Relaxed structures from a DFT study of TiI4 adsorbed on Al-terminated γ-TiAl(110) precovered with 8.8 H per nm²

They can include metastable forms and reference structures, such as a clean host or a free molecule. Learned potentials proposed many of the starting structures, and made any amorphous part.

A slab (Al48H12I4Ti37, net moment 1.1 μB), relaxed in rev-vdW-DF2 with the first 48 atoms held:
101
Lattice="12.1905 0 0 -4.0635 11.2331 0 0 0 25" pbc="T T F"
Al 0 1.404 6
Al 4.064 1.404 6
Al 8.127 1.404 6
Al 0 4.212 6
Al 4.064 4.212 6
Al 8.127 4.212 6
Al 0 7.021 6
Al 4.064 7.021 6
Al 8.127 7.021 6
Al 0 9.829 6
Al 4.064 9.829 6
Al 8.127 9.829 6
Ti 2.032 0 7.404
Ti 6.095 0 7.404
Ti 10.159 0 7.404
Ti 2.032 2.808 7.404
Ti 6.095 2.808 7.404
Ti 10.159 2.808 7.404
Ti -2.032 5.617 7.404
Ti 2.032 5.617 7.404
Ti 6.095 5.617 7.404
Ti -2.032 8.425 7.404
Ti 2.032 8.425 7.404
Ti 6.095 8.425 7.404
Al 0 1.404 8.808
Al 4.064 1.404 8.808
Al 8.127 1.404 8.808
Al 0 4.212 8.808
Al 4.064 4.212 8.808
Al 8.127 4.212 8.808
Al 0 7.021 8.808
Al 4.064 7.021 8.808
Al 8.127 7.021 8.808
Al 0 9.829 8.808
Al 4.064 9.829 8.808
Al 8.127 9.829 8.808
Ti 2.032 0 10.212
Ti 6.095 0 10.212
Ti 10.159 0 10.212
Ti 2.032 2.808 10.212
Ti 6.095 2.808 10.212
Ti 10.159 2.808 10.212
Ti -2.032 5.617 10.212
Ti 2.032 5.617 10.212
Ti 6.095 5.617 10.212
Ti -2.032 8.425 10.212
Ti 2.032 8.425 10.212
Ti 6.095 8.425 10.212
Al -0.025 1.399 11.616
Al 4.083 1.434 11.638
Al 8.133 1.381 11.604
Al -0.031 4.199 11.604
Al 4.07 4.212 11.647
Al 8.148 4.207 11.595
Al -0.03 7.028 11.582
Al 4.06 7.004 11.633
Al 8.159 7.029 11.578
Al 4.057 9.796 11.62
Al 8.133 9.849 11.618
Al -0.001 9.862 11.618
Ti 1.92 5.609 13.044
Ti 6.208 5.607 13.038
Ti 10.161 5.604 13.05
Ti 1.942 8.416 13.048
Ti 6.176 8.402 13.028
Ti 2.046 0.044 13.062
Ti 6.154 0.001 13.098
Ti 1.942 2.835 13.076
Ti 6.272 2.81 13.11
Ti 10.086 2.783 13.083
Ti -2.02 8.483 13.058
Ti 6.04 11.194 13.087
Al -0.054 1.386 14.331
Al 4.072 1.492 14.308
Al 4.078 4.226 14.298
Al -0.103 7.041 14.289
Al 4.063 6.971 14.284
Al 8.219 7.04 14.276
Al 4.058 9.707 14.319
H 1.86 1.426 14.37
H 6.302 1.394 14.398
H 9.983 1.373 14.367
H 1.769 4.236 14.364
H 6.33 4.239 14.375
H 10.114 4.2 14.358
H 1.719 7.013 14.366
H 6.385 7.014 14.354
H 1.855 9.813 14.363
H 6.12 9.776 14.362
H -2.075 9.882 14.361
Al -0.09 4.201 14.513
Al 8.188 4.247 14.529
Al -0.039 9.898 14.499
Al 8.128 9.857 14.479
Al 8.144 1.331 14.766
Ti -2.042 7.081 16.151
H 8.172 1.351 16.368
I -0.105 5.022 17.103
I 8.226 5.051 17.119
I -0.099 9.104 17.106
I 8.212 9.116 17.098

A slab (Al48H12I4Ti37, net moment 0.7 μB), relaxed in rev-vdW-DF2 with the first 48 atoms held:
101
Lattice="12.1905 0 0 -4.0635 11.2331 0 0 0 25" pbc="T T F"
Al 0 1.404 6
Al 4.064 1.404 6
Al 8.127 1.404 6
Al 0 4.212 6
Al 4.064 4.212 6
Al 8.127 4.212 6
Al 0 7.021 6
Al 4.064 7.021 6
Al 8.127 7.021 6
Al 0 9.829 6
Al 4.064 9.829 6
Al 8.127 9.829 6
Ti 2.032 0 7.404
Ti 6.095 0 7.404
Ti 10.159 0 7.404
Ti 2.032 2.808 7.404
Ti 6.095 2.808 7.404
Ti 10.159 2.808 7.404
Ti -2.032 5.617 7.404
Ti 2.032 5.617 7.404
Ti 6.095 5.617 7.404
Ti -2.032 8.425 7.404
Ti 2.032 8.425 7.404
Ti 6.095 8.425 7.404
Al 0 1.404 8.808
Al 4.064 1.404 8.808
Al 8.127 1.404 8.808
Al 0 4.212 8.808
Al 4.064 4.212 8.808
Al 8.127 4.212 8.808
Al 0 7.021 8.808
Al 4.064 7.021 8.808
Al 8.127 7.021 8.808
Al 0 9.829 8.808
Al 4.064 9.829 8.808
Al 8.127 9.829 8.808
Ti 2.032 0 10.212
Ti 6.095 0 10.212
Ti 10.159 0 10.212
Ti 2.032 2.808 10.212
Ti 6.095 2.808 10.212
Ti 10.159 2.808 10.212
Ti -2.032 5.617 10.212
Ti 2.032 5.617 10.212
Ti 6.095 5.617 10.212
Ti -2.032 8.425 10.212
Ti 2.032 8.425 10.212
Ti 6.095 8.425 10.212
Al -0.003 1.429 11.618
Al 4.088 1.41 11.587
Al 8.101 1.373 11.609
Al 0.003 4.188 11.618
Al 4.09 4.244 11.609
Al 8.103 4.206 11.587
Al -0.034 7.012 11.629
Al 4.067 7.042 11.625
Al 8.155 7.044 11.618
Al -0.028 9.805 11.618
Al 4.06 9.808 11.625
Al 8.161 9.838 11.629
Ti 2.068 0.059 13.021
Ti 10.123 5.557 13.021
Ti 10.144 -0.001 13.074
Ti 2.192 2.846 13.07
Ti 6.095 2.808 13.067
Ti 9.999 2.77 13.071
Ti 2.047 5.618 13.073
Ti 6.119 5.661 13.066
Ti 1.927 8.398 13.057
Ti 6.2 8.452 13.057
Ti 2.008 11.189 13.066
Ti -2.032 8.424 13.226
Al 4.101 1.404 14.324
Al 0.024 1.484 14.266
Al -0.023 4.132 14.265
Al 8.09 4.212 14.324
Al 4.076 7.087 14.289
Al 4.052 9.762 14.289
H 2.198 1.427 14.358
H 6.133 1.378 14.354
H 9.918 1.375 14.383
H 2.274 4.242 14.383
H 6.061 4.238 14.354
H 9.995 4.19 14.358
H 1.744 7.008 14.373
H 6.352 7.06 14.37
H 1.775 9.789 14.37
H 6.386 9.841 14.373
Al -0.115 6.912 14.473
Al 8.218 6.988 14.462
Al -0.091 9.861 14.463
Al 8.244 9.938 14.474
Al 8.072 1.333 14.724
Al 4.119 4.284 14.723
Ti -2.031 8.421 16.14
H 8.028 1.384 16.325
H 4.162 4.234 16.325
I 8.268 6.473 17.14
I -0.14 10.368 17.142
I -0.078 6.597 17.18
I 8.207 10.244 17.181

A slab (Al48H12I4Ti37, net moment 0.9 μB), relaxed in rev-vdW-DF2 with the first 48 atoms held:
101
Lattice="12.1905 0 0 -4.0635 11.2331 0 0 0 25" pbc="T T F"
Al 0 1.404 6
Al 4.064 1.404 6
Al 8.127 1.404 6
Al 0 4.212 6
Al 4.064 4.212 6
Al 8.127 4.212 6
Al 0 7.021 6
Al 4.064 7.021 6
Al 8.127 7.021 6
Al 0 9.829 6
Al 4.064 9.829 6
Al 8.127 9.829 6
Ti 2.032 0 7.404
Ti 6.095 0 7.404
Ti 10.159 0 7.404
Ti 2.032 2.808 7.404
Ti 6.095 2.808 7.404
Ti 10.159 2.808 7.404
Ti -2.032 5.617 7.404
Ti 2.032 5.617 7.404
Ti 6.095 5.617 7.404
Ti -2.032 8.425 7.404
Ti 2.032 8.425 7.404
Ti 6.095 8.425 7.404
Al 0 1.404 8.808
Al 4.064 1.404 8.808
Al 8.127 1.404 8.808
Al 0 4.212 8.808
Al 4.064 4.212 8.808
Al 8.127 4.212 8.808
Al 0 7.021 8.808
Al 4.064 7.021 8.808
Al 8.127 7.021 8.808
Al 0 9.829 8.808
Al 4.064 9.829 8.808
Al 8.127 9.829 8.808
Ti 2.032 0 10.212
Ti 6.095 0 10.212
Ti 10.159 0 10.212
Ti 2.032 2.808 10.212
Ti 6.095 2.808 10.212
Ti 10.159 2.808 10.212
Ti -2.032 5.617 10.212
Ti 2.032 5.617 10.212
Ti 6.095 5.617 10.212
Ti -2.032 8.425 10.212
Ti 2.032 8.425 10.212
Ti 6.095 8.425 10.212
Al 0.001 1.413 11.601
Al 4.056 1.403 11.606
Al 8.129 1.402 11.621
Al 0.004 4.217 11.603
Al 4.062 4.197 11.599
Al 8.12 4.206 11.602
Al 0.007 7.039 11.601
Al 4.068 7.026 11.586
Al 8.115 7.035 11.602
Al -0.009 9.807 11.637
Al 8.129 9.81 11.63
Al 4.066 9.859 11.61
Ti 2.116 5.637 13.044
Ti 6.032 5.617 13.043
Ti 10.15 5.62 13.017
Ti -2.039 11.222 13.043
Ti 10.247 0.005 13.08
Ti 2.027 2.821 13.069
Ti 6.126 2.808 13.059
Ti 10.186 2.846 13.067
Ti 2.13 8.431 13.065
Ti 6.014 8.431 13.063
Ti 1.988 11.23 13.08
Ti -2.055 8.402 13.205
Al -0.031 1.436 14.335
H 1.827 1.388 14.337
Al 4.01 1.417 14.314
H 5.869 1.409 14.349
Al 8.107 1.399 14.326
H 10.007 1.427 14.34
Al 4.038 4.184 14.322
H 1.865 4.251 14.343
Al 0.023 7.012 14.277
Al 8.084 6.996 14.305
Al 4.058 9.901 14.329
Al -0.025 4.24 14.367
H 5.947 4.223 14.355
Al 8.092 4.215 14.359
H 10.007 4.256 14.369
H 2.152 7.028 14.385
H 6.005 7.019 14.376
H 1.925 9.811 14.377
H 6.045 9.824 14.377
H -2.125 9.866 14.408
Al -0.013 9.81 14.477
Al 8.086 9.815 14.495
Al 4.063 7.028 14.732
Ti -2.029 7.787 16.018
H 4.095 7.014 16.336
I -0.054 5.768 16.905
I 8.196 5.801 16.93
I -0.105 9.657 17.173
I 8.247 9.678 17.182

A slab (Al48H12I4Ti37, net moment 0.5 μB), relaxed in rev-vdW-DF2 with the first 48 atoms held:
101
Lattice="12.1905 0 0 -4.0635 11.2331 0 0 0 25" pbc="T T F"
Al 0 1.404 6
Al 4.064 1.404 6
Al 8.127 1.404 6
Al 0 4.212 6
Al 4.064 4.212 6
Al 8.127 4.212 6
Al 0 7.021 6
Al 4.064 7.021 6
Al 8.127 7.021 6
Al 0 9.829 6
Al 4.064 9.829 6
Al 8.127 9.829 6
Ti 2.032 0 7.404
Ti 6.095 0 7.404
Ti 10.159 0 7.404
Ti 2.032 2.808 7.404
Ti 6.095 2.808 7.404
Ti 10.159 2.808 7.404
Ti -2.032 5.617 7.404
Ti 2.032 5.617 7.404
Ti 6.095 5.617 7.404
Ti -2.032 8.425 7.404
Ti 2.032 8.425 7.404
Ti 6.095 8.425 7.404
Al 0 1.404 8.808
Al 4.064 1.404 8.808
Al 8.127 1.404 8.808
Al 0 4.212 8.808
Al 4.064 4.212 8.808
Al 8.127 4.212 8.808
Al 0 7.021 8.808
Al 4.064 7.021 8.808
Al 8.127 7.021 8.808
Al 0 9.829 8.808
Al 4.064 9.829 8.808
Al 8.127 9.829 8.808
Ti 2.032 0 10.212
Ti 6.095 0 10.212
Ti 10.159 0 10.212
Ti 2.032 2.808 10.212
Ti 6.095 2.808 10.212
Ti 10.159 2.808 10.212
Ti -2.032 5.617 10.212
Ti 2.032 5.617 10.212
Ti 6.095 5.617 10.212
Ti -2.032 8.425 10.212
Ti 2.032 8.425 10.212
Ti 6.095 8.425 10.212
Al -0.024 1.406 11.61
Al 4.084 1.409 11.61
Al 8.129 1.406 11.597
Al -0.003 4.196 11.601
Al 4.069 4.193 11.606
Al 8.123 4.236 11.591
Al 0.012 7.037 11.623
Al 4.051 7.008 11.594
Al 8.126 7.047 11.636
Al 0.007 9.823 11.63
Al 4.056 9.833 11.592
Al 8.122 9.81 11.643
Ti 2.032 0.011 13.022
Ti -1.972 5.62 13.027
Ti 6.167 0.02 13.075
Ti 10.096 0.006 13.08
Ti 2.036 2.782 13.052
Ti 6.212 2.817 13.068
Ti 10.059 2.826 13.084
Ti 2.07 5.591 13.056
Ti 6.018 5.633 13.069
Ti 2.1 8.414 13.056
Ti 5.969 8.415 13.069
Ti -1.96 8.432 13.199
Al -0.041 1.412 14.286
Al 4.075 1.425 14.275
Al -0.031 4.17 14.296
Al 4.056 4.152 14.313
Al 8.092 4.3 14.299
Al 8.134 7.051 14.349
H 1.885 1.374 14.356
H 6.207 1.416 14.375
H 9.924 1.409 14.365
H 1.888 4.198 14.35
H 6.012 4.229 14.37
H 9.971 4.258 14.368
Al -0.011 6.98 14.436
H 2.026 7.006 14.374
H 5.889 7.024 14.39
H 1.931 9.819 14.359
Al 4.033 9.836 14.353
H 5.991 9.818 14.379
Al 8.132 9.834 14.414
Al -0.023 9.881 14.44
Al 8.093 1.413 14.748
Al 4.019 6.998 14.735
Ti -2.019 8.358 16.033
H 3.993 6.996 16.339
H 8.115 1.451 16.352
I 8.298 6.348 17.005
I -0.043 6.541 17.12
I 8.187 10.125 17.127
I -0.157 10.29 17.123

A slab (Al48H12Ti36), relaxed in rev-vdW-DF2 with the first 48 atoms held:
96
Lattice="12.1905 0 0 -4.0635 11.2331 0 0 0 25" pbc="T T F"
Al 0 1.404 6
Al 4.064 1.404 6
Al 8.127 1.404 6
Al 0 4.212 6
Al 4.064 4.212 6
Al 8.127 4.212 6
Al 0 7.021 6
Al 4.064 7.021 6
Al 8.127 7.021 6
Al 0 9.829 6
Al 4.064 9.829 6
Al 8.127 9.829 6
Ti 2.032 0 7.404
Ti 6.095 0 7.404
Ti 10.159 0 7.404
Ti 2.032 2.808 7.404
Ti 6.095 2.808 7.404
Ti 10.159 2.808 7.404
Ti -2.032 5.617 7.404
Ti 2.032 5.617 7.404
Ti 6.095 5.617 7.404
Ti -2.032 8.425 7.404
Ti 2.032 8.425 7.404
Ti 6.095 8.425 7.404
Al 0 1.404 8.808
Al 4.064 1.404 8.808
Al 8.127 1.404 8.808
Al 0 4.212 8.808
Al 4.064 4.212 8.808
Al 8.127 4.212 8.808
Al 0 7.021 8.808
Al 4.064 7.021 8.808
Al 8.127 7.021 8.808
Al 0 9.829 8.808
Al 4.064 9.829 8.808
Al 8.127 9.829 8.808
Ti 2.032 0 10.212
Ti 6.095 0 10.212
Ti 10.159 0 10.212
Ti 2.032 2.808 10.212
Ti 6.095 2.808 10.212
Ti 10.159 2.808 10.212
Ti -2.032 5.617 10.212
Ti 2.032 5.617 10.212
Ti 6.095 5.617 10.212
Ti -2.032 8.425 10.212
Ti 2.032 8.425 10.212
Ti 6.095 8.425 10.212
Al -0.027 1.402 11.621
Al 4.091 1.42 11.625
Al 8.126 1.388 11.585
Al -0.023 4.194 11.606
Al 4.073 4.219 11.631
Al 8.135 4.218 11.588
Al -0.029 7.022 11.604
Al 4.06 7.006 11.635
Al 8.16 7.034 11.601
Al 0.009 9.85 11.608
Al 4.056 9.789 11.608
Al 8.12 9.851 11.61
Ti 2.059 0.053 13.046
Ti 10.16 5.587 13.045
Ti -2.014 8.501 13.044
Ti 2.025 2.82 13.054
Ti 6.229 2.803 13.077
Ti 10.05 2.766 13.077
Ti 1.945 5.599 13.067
Ti 6.181 5.625 13.053
Ti 1.96 8.399 13.072
Ti 6.165 8.411 13.056
Ti 2.143 11.231 13.078
Ti 5.992 11.21 13.083
Al -0.054 1.395 14.312
H 1.865 1.43 14.345
Al 4.088 1.453 14.304
Al -0.081 4.158 14.33
Al 4.081 4.229 14.299
H 10.035 4.184 14.335
Al 4.06 6.973 14.289
H 6.432 7.021 14.341
Al 4.025 9.707 14.327
H 1.87 9.825 14.348
H -2.188 9.893 14.327
Al -0.026 9.901 14.333
Al 8.104 9.885 14.32
H 6.236 1.4 14.374
H 9.898 1.373 14.368
H 1.798 4.201 14.357
H 6.198 4.22 14.352
Al 8.138 4.24 14.352
Al -0.184 7.03 14.378
H 1.641 7.001 14.355
Al 8.283 7.051 14.362
H 5.895 9.796 14.359
Al 8.096 1.371 14.765
H 8.113 1.372 16.371
